DFT results

1. the gas-phase dissociative ionization e⁻ + GeMe2Cl2 → GeMe2Cl⁺ + Cl + 2 e⁻: r²SCAN-D4//ωB97X-D3(BJ) (remark: not checked against measurements) 0 K thermochemical limit for the reaction 11.22 eV
2. the aqueous cleavage of the Si-O bond of Si(OSiH3)(OH)2-OSiH3 (a cluster model of SiO2) by HF with H3O⁺, 3 further explicit waters, etchant at 1 mol/L, its parts already together, an alternative to the lowest path found, associative path: ωB97M-V/C-PCM//B3LYP-D4 (remark: this method missed its lab check) effective activation Gibbs energy at 25 °C (maximum rise above the lowest preceding minimum, reactants included) 78.4 kJ/mol
3. sp²-bonded amorphous BN, reaction B-N + NH3 → B-NH2 + H-N of one molecule with one B-N bond, TS for attack on B at one typical site: 1.46 Å bond, B with 3 N neighbors, leaving N with 3 B neighbors, angles to the bond 106° and 128°: r²SCAN+rVV10 (remark: the glass is a bond-switching model; other bonds change too; the highest of 2 saddles) imaginary frequency (rest of the glass fixed) 1501 cm-1, distance between the attacked B and the leaving N 3.12 angstrom, distance between the attacked B and the N of the molecule 1.45 angstrom, internuclear distance r from the transferred H to the N of the attacking molecule 1.45 angstrom, N(leaving)–H(transferred) distance 1.32 angstrom
4. one N atom on free-standing pristine hexagonal bilayer SiO2: transition-state theory on rev-vdW-DF2 on r²SCAN+rVV10 geometries (remark: not checked against measurements; the atom probably desorbs more easily than it passes; rough, by a factor of ten or more; no tunnelling) log10 of the rate constant in s⁻¹ for crossing the barrier through the sheet from the landing site at 25 °C 5.8, log10 of the rate constant in s⁻¹ for crossing the barrier through the sheet from the landing site at 400 °C 8.7
5. gas-phase reaction TaBr5 → TaBr4 + Br: CCSD(T)//PBE0-D3(BJ) (remark: not checked against measurements) reaction enthalpy at 298 K 271.6 kJ/mol
6. a free-standing (111) film of 5 cation layers cut from monoclinic (P21/c) HfO2, with 3 H2O taken up on each face per 49 Å² cell: one-shot HSE06 on r²SCAN+rVV10 orbitals and geometries (remark: the same calculation in r2SCAN+rVV10 missed its lab check) γ_surf (mean of both faces, relative to the crystal and free H2O at 0 K) 0.10 J m-2, average adsorption energy E_ads per H2O molecule, referenced to the clean slab (negative if favourable) -1.270 eV
7. gaseous RhFCl⁻, anion of: chlorofluororhodium: ωB97M-V//ωB97X-D3(BJ) GS spin multiplicity 3
8. perovskite CaTiO3, (001) film at 0% biaxial strain, space group Pnma, pseudocubic axes a ≤ b: PBEsol on r²SCAN+rVV10 geometries (remark: not checked against measurements) mean Z*_aa(Ca) 2.42 e, bb component of the Born effective charge tensor averaged over Ca sites 2.45 e, avg. Ca Born effective charge (BEC, cc component) 2.45 e, mean Z*_aa(Ti) 7.01 e, bb component of the Born effective charge tensor averaged over Ti sites 6.98 e, avg. Ti Born effective charge (BEC, cc component) 6.97 e
9. CsCl-type RuAl: RPBE//rev-vdW-DF2 (remark: not checked against measurements) Gibbs formation energy at 200 °C, harmonic phonons -0.620 eV per atom, Gibbs formation energy at 300 °C, harmonic phonons -0.617 eV per atom, Gibbs formation energy at 400 °C, harmonic phonons -0.614 eV per atom
10. gas-phase dissociation GaMe2(vinyl) → GaMe2 + C2H3: r²SCAN-D4//ωB97X-D3(BJ) (remark: not checked against measurements) BDE at 0 K 3.35 eV
11. wet-etch step in which aqueous HF2⁻ breaks the Si-Ge bond of the SiGe cluster model SiF3-GeH3, explicit solvation by 3 further H2O, 1 mol dm⁻³ etchant, by an associative mechanism: PBE0-D3(BJ)/SMD//B3LYP-D4 (remark: this method missed its lab check; a structure keeps a stray imaginary mode) product-complex free energy at 25 °C, referenced to the free reactants -116.8 kJ/mol
12. S substituting for Co at the coincidence interface of Si-terminated CoSi2(111) with N-terminated wurtzite AlN(000-1), interfacial solute density of one atom per 1.10 nm², 9:13 surface cells in coincidence at 13.9°, AlN side strained by 0.7% and 0.7%: RPBE (remark: not checked against measurements; an idealized interface, with no sites tried inside the AlN; the solute relaxes over 1 Å off that site) energy change on moving the solute from a substitutional site in bulk CoSi2 to the most stable segregation site -0.83 eV